Simulation summary

Task: estimate the DFT-PBEsol result for cadmium hafnate [C2/m].
Answer: theoretical density 8.295 g/cm3, unit-cell edge length b 3.255 angstrom, unit-cell edge length c 7.249 angstrom, interaxial angle β in the conventional cell 106.7 deg and mean separation ⟨d⟩ between hafnium and its 6 closest neighbors 2.109 angstrom